Simulation summary

dissociation of adsorbed (CH₃)₂NNH₂ to adsorbed N(CH₃)₂ and NH₂ on the Ir(111) surface with CH₂CHCH₂ preadsorbed at a coverage of 2.9 nm⁻², supercell area of 1.03 nm² / r2SCAN+rVV10//rev-vdW-DF2 (remark: the same calculation in rev-vdW-DF2 missed its lab check on clean surfaces' barriers; the layer rearranges into a higher form than its reference, and a lower one may exist; any barrier to entering the layer is left out) / transition-state energy referenced to the vapour-phase reactant -1.10 eV